Calculated properties

| Formula | Symmetry | System | Theory | Remark | Result |
|---|---|---|---|---|---|
| amorphous InGaZnO4 | - | O atom (neighbours Ga at 1.87 Å (which has 4 O), In at 2.07 Å (5 O), In at 2.13 Å (4 O); 3.26 Å from the defect) at an O vacancy (charge 0; the missing O was bonded to 2 In and 1 Ga; nearest metals In at 1.9 Å, In at 1.9 Å, Ga at 3.0 Å, In at 3.1 Å and Ga at 3.5 Å) | r²SCAN ΔSCF | not checked against measurements; a learned potential made the glass | core-electron binding energy shift ΔCEBE of O 1s from the O mean in the defect-free film -0.44 eV |
| gas-phase oxidative addition Rh(hfac)(CO)2 + SiH4 → RhH(SiH3)(hfac)(CO)2 | - | hfac: hexafluoroacetylacetonate | transition-state theory with Eckart tunneling on ωB97M-V//ωB97X-D3(BJ) | this method missed its lab check on rates; may be far slower at low pressure | log10 of the fraction of collisions leading to reaction at 100 °C (high-pressure limit) -10.9; log10 of the fraction of collisions leading to reaction at 200 °C (high-pressure limit) -9.4; log10 of the fraction of collisions leading to reaction at 300 °C (high-pressure limit) -8.4; log10 of the fraction of collisions leading to reaction at 400 °C (high-pressure limit) -7.6 |
| gaseous SnH2F | - | name: fluorodihydridotin | ωB97M-V//ωB97X-D3(BJ) | - | Sn-centred 5p character of the orbital holding the additional electron in the structurally relaxed anion 54 %; Sn-centred 5s character of the orbital holding the additional electron in the structurally relaxed anion 22 %; H-centred 1s character of the orbital holding the additional electron in the structurally relaxed anion 16 %; F-centred 2p character of the orbital holding the additional electron in the structurally relaxed anion 6 %; root-mean-square radius of the excess electron's orbital at the optimized anion geometry 1.9 Å |
| first intermediate in the aqueous cleavage of the Si-N bond of Si(NH2)2F-NHSiH3 (a cluster model of silicon nitride) by HO2⁻ (keeping its O-O bond) | - | 3 further explicit waters, etchant at 1 mol/L, associative path; at this point: adduct | ωB97M-V/SMD//B3LYP-D4 | - | Si-N Wiberg bond order (bond to the leaving group) 0.71; IAO atomic charge at the Si centre 1.77 e; q_IAO(leaving N) -1.19 e; WBI(Si–O, new bond) 0.47 |
| borosilicate glass with four B for every 15 Si, containing one interstitial Co atom | - | charge 0 e, most stable site in each amorphous cell, cell-averaged | DD-PBE0 on r²SCAN geometries | not checked against measurements; the glass is a bond-switching model; this method may prefer other sites | solution energy relative to an isolated Co atom 0.21 eV |
| zinc-blende BP | F-43m | P-site O, q = +1 | r2SCAN | - | shortest O–B distance around O (×3) 1.67 Å; spring constant along the O–B axis for each of the 3 nearest B atoms 0.5 eV/Å²; O–B distance (4th nearest B atom) 2.68 Å; spring constant along the line from oxygen to the 4th closest boron atom -1.5 eV/Å² |
| gaseous TeEt2 | - | name: diethyltellurium | ωB97M-V//ωB97X-D3(BJ) | not checked against measurements; the ion is at best metastable | AEA (anion consists of loosely bound fragments) -0.28 eV; negative-ion vertical detachment energy (ion made up of loosely held fragments) 1.80 eV |
| reaction Ti(CH3CH(CH2)CH3)(N(CH3)2)2Cl* → Ti(N(CH3)2)2Cl* + CH3CH(CH2)CH3* on Al-terminated γ-TiAl(110) | - | - | r²SCAN+rVV10//rev-vdW-DF2 | this method puts whole depositions too far uphill; the slab's lower magnetic state isn't used | ΔE_rxn (species adsorbed separately) -0.21 eV |
| conversion of RuCl₄(g) + 2 H₂(g) into elemental Ru(s) + 4 HCl(g) | - | - | optB88-vdW//rev-vdW-DF2 | this method missed its lab check, putting depositions too far uphill | reaction energy (electronic) -1.63 eV; free energy change of the reaction at 200 °C, 1 bar of each gas -2.25 eV; free energy change of the reaction at 300 °C, 1 bar of each gas -2.38 eV; free energy change of the reaction at 400 °C, 1 bar of each gas -2.51 eV |
| bare AlN(10-10) | - | C atom (bonded to 2 C and N) of intact adsorbed aniline, coverage 1.08 per nm² | r²SCAN ΔSCF on r²SCAN+rVV10 geometries | not checked against measurements | initial-state part of the C 1s shift (relative to C bonded to N and 2 C in gaseous aniline) 1.75 eV |
| reaction SnFBr⁺(g) → SnBr⁺(g) + F(g) | - | - | ωB97M-V//ωB97X-D3(BJ) | not checked against measurements | 0 K dissociation energy 2.03 eV |
| the aqueous cleavage of the Si-H bond of SiH(GeH3)F-H (a cluster model of SiGe) by OH⁻ | - | 3 further explicit waters, etchant at 1 mol/L, associative path | ωB97M-V/SMD//B3LYP-D4 | this method missed its lab check; rough, as its top isn't a saddle | ΔG‡ at 25 °C (maximum rise in G from the reactants or any prior minimum) 53.2 kJ mol⁻¹; log10 of the Eyring rate constant per bond (s⁻¹) at 25 °C and 1 M etchant 3.5 |
| interstitial Al in H-free amorphous SiOC at 9% C | - | averaged over the lowest-energy site in each cell | HSE06 on r²SCAN geometries | not checked against measurements; the glass is a bond-switching model | charge-state transition level (+3/+1) referenced to the VBM 1.90 eV; charge-state transition level (+1/0) referenced to the VBM 3.51 eV |
| the gas-phase dissociative electron attachment e⁻ + CoH(chd) → CoH⁻ + chd | - | chd: 1,3-cyclohexadiene | ωB97M-V//ωB97X-D3(BJ) | not checked against measurements; a ground state's spin is unsure | thermochemical reaction threshold ΔE(0 K) 1.01 eV |
| Mo | Im-3m | under (112)[11-1] shear, all other stress components relaxed | r2SCAN | - | lowest phonon frequency at 21% shear strain (small-supercell wavevectors, translational modes excluded, negative if imaginary) 3.40 THz; lowest phonon frequency at 24.5% shear strain (small-supercell wavevectors, translational modes excluded, negative if imaginary) 2.52 THz |
| attack of F⁻(aq) that cleaves the Y–O linkage in Y(OH)₂(H₂O)–OSi(OH)₃ (a molecular model of yttrium silicate) | - | extra explicit H2O: 3, etchant: 1 mol/L, path: alternative to lowest found, mechanism: metal binds incoming group first | LC-ωPBE-D3(BJ)/SMD//B3LYP-D4 | this method missed its lab check; the metal has fewer neighbors than in many solids, so may react far more easily than its film; the metal may hold too few waters; ωB97M-V's barriers on metals are below measured ones; forms with a further bridge, which can be much lower, were left out | ΔG‡ at 25 °C (maximum rise in G from the reactants or any prior minimum) 40.2 kJ mol⁻¹ |
| gas-phase ion-pair formation e⁻ + RhMe(CO)3 → RhMe(CO)2⁻ + CO⁺ + e⁻ | - | - | B2GP-PLYP-D3(BJ)//ωB97X-D3(BJ) | not checked against measurements | thermochemical reaction threshold ΔE(0 K) 14.08 eV |
| capture of a free electron by vapor-phase CF₃CF₂CH₃ with dissociation to CH₃CF₂⁻ + CF₃ | - | parent molecule: 1,1,1,2,2-pentafluoropropane | CCSD(T)//ωB97X-D3(BJ) | not checked against measurements | thermochemical reaction threshold ΔE(0 K) 3.43 eV |
| BCl₃ + AlI₃ → BCl₂I + AlClI₂ (gas-phase ligand exchange) | - | - | ωB97X-D3(BJ) | - | R_B–Cl (reacting bond in reactant 1) 1.74 Å; Mayer bond order in reactant 1 of the B–Cl bond involved in the reaction 1.33; B partial charge in the first reactant (Hirshfeld scheme) 0.16 e; bond distance d(Al–I) (reactant 2, reacting bond) 2.43 Å; Mayer bond order of the second reactant's reacting aluminum–iodine bond 1.29; Hirshfeld partial charge on the Al atom of the second reactant 0.35 e |
| non-crystalline In–Ga–Zn oxide with [In]:[Ga]:[Zn] = 10:1:1 | - | O atom (bonded to 4 In at 2.12 to 2.30 Å) (the higher in coupling of 2 such), defect-free quenched configuration #4 | r²SCAN with semicore states | such values missed their lab check; a learned potential made the glass; the sign means little, as η is near 1 | electric quadrupole coupling constant C_Q of the O-17 nucleus 2.41 MHz |
| gas-phase reaction ZnCl(NMe2) → Zn(NMe2) + Cl | - | - | a collision-limit estimate on CCSD(T)//PBE0-D3(BJ) | not checked against measurements | log10 of an upper bound on the high-pressure rate constant in s⁻¹ at 200 °C -32.6; log10 of an upper bound on the high-pressure rate constant in s⁻¹ at 300 °C -23.9; log10 of an upper bound on the high-pressure rate constant in s⁻¹ at 400 °C -17.8 |
| GaN | - | N-site F, charge +1, spin 1/2, about Cs symmetry, nucleus: N with 4 Ga at 1.91 to 1.97 Å, 3.77 Å from the atom with the most spin, mean of 2 alike | HSE06 | this charge is never the stable one | isotropic ¹⁴N hfcc 6.86 MHz; b(¹⁴N) in A∥ = a + 2b 0.73 MHz; ¹⁴N quadrupole coupling constant e²qQ/h 0.44 MHz; EFG asymmetry (Vxx − Vyy)/Vzz 0.59; Voronoi spin population of the atom 0.017 electrons; s-projected spin magnetization within the atom's PAW sphere 0.002 electrons |
| non-crystalline In–Ga–Zn oxide with [In]:[Ga]:[Zn] = 1:3:2 | - | O atom (bonded to 2 Ga and 1 Zn at 1.83 to 2.02 Å) (the lower in coupling of 2 such), defect-free quenched configuration #5 | LAK on r²SCAN geometries | such values missed their lab check; a learned potential made the glass | electric quadrupole coupling constant C_Q of the O-17 nucleus -4.39 MHz |
| W substituting for one Si atom at a depth of 4.5 Å in Si-terminated CoSi₂(111) | - | - | RPBE on rescaled rev-vdW-DF2 geometries | the same calculation in rev-vdW-DF2 missed its lab check on pure metals; the thin clean slab is slightly more stable with its upper planes slid | formation energy of substitutional W on the Si site (referenced to the elemental solids) 0.82 eV; solute segregation energy (zero at the corresponding site 6.1 Å deep, negative where this site is more stable) 0.02 eV |
| hydroxylated α-cristobalite SiO₂(101) surface with a single-silanol density of 4.9 OH/nm² | - | etch step (*O)3SiF + HF(g) → (*O)2SiF2 + *OH (HF breaking the Si-O back bond, with a neighbouring group of the surface as the proton's relay), cell area 1.63 nm² | ωB97M-V//r²SCAN+rVV10 with a CCSD(T) cluster correction | not checked against measurements | adsorption energy before reaction (negative if bound) -0.59 eV; reaction energy ΔEr from the isolated reactants to the product 0.31 eV |
| gaseous SeOF⁻ | - | singlet, anion of: fluorooxoselenium | ωB97X-D3(BJ) | - | internuclear separation R(Se–O) 1.670 Å; internuclear separation R(Se–F) 1.864 Å; θ(F–Se–O) 104 deg |
| RhAl (CsCl prototype), Σ5 (310)[001] symmetric tilt grain boundary, interstitial C | - | one impurity atom per 0.84 nm² | PBEsol | not checked against measurements | Rice-Wang change in work of separation per solute atom, solute at its most stable site on either fracture surface (negative if embrittling) -0.52 eV |
| HfO₂(-111) (monoclinic, chlorinated surface, 9.2 Cl/nm²) | - | reaction Hf(PEt3)* + PEt3(g) → Hf(PEt3)2* at a top Hf atom (originally bonded to 4 O and 3 Cl), cell area 1.31 nm² | HSE06-D3(BJ)//r²SCAN+rVV10 | not checked against measurements; a state may be metastable; crowded by its periodic images; includes the strain of a crowded layer; may include a rearrangement of the surface | energy change on ligand uptake -1.38 eV |
| bare monoclinic WO3(001) | - | ordered monolayer of the amine C12H27N (R-NH2 → RNH2*, R = dodecyl), 3.69 molecules per nm², 2 per cell | BEEF-vdW on rev-vdW-DF2 geometries | not checked against measurements | per-molecule reaction energy ΔEr (from the uncoated surface and gaseous reactant, ΔEr < 0 favorable) -1.79 eV |
| the gas-phase ligand exchange NbCl5 + SiH3N(CH3)2 → Nb(N(CH3)2)Cl4 + SiH3Cl | - | - | CCSD(T)//ωB97X-D3(BJ) | not checked against measurements | molar reaction enthalpy ΔrH at T = 298 K -53.0 kJ mol⁻¹ |
| amorphous oxide of In and Ga in the atomic ratio 1:5 | - | Ga atom (bonded to 4 O; 3.97 Å from the defect) at an O vacancy (charge +2; the missing O was bonded to 1 In and 2 Ga; nearest metals Ga at 2.0 Å, In at 2.4 Å, Ga at 2.5 Å, Ga at 3.4 Å and Ga at 3.7 Å) | LAK on r²SCAN geometries | such values missed their lab check; a learned potential made the glass; the structure isn't a minimum in HSE06; includes a lasting rearrangement of the glass | quadrupole interaction constant C_Q of the ⁷¹Ga nucleus 13.2 MHz |
| TiO₂ (rutile) | - | (110) film at +0.5% biaxial strain, space group Imma, the ideal rutile cell's axes a ≤ b, single domain at 0 K and fixed strain | r²SCAN+rVV10 with PBEsol's Born charges and ε∞ | this method missed its lab check; its symmetry isn't settled; undoped rutile TiO2 comes out much too soft | Tr(ε_static)/3 331; static εr perpendicular to the film surface 215; static dielectric constant along a 234; static relative permittivity along the b axis 234; static k value in the c direction 530 |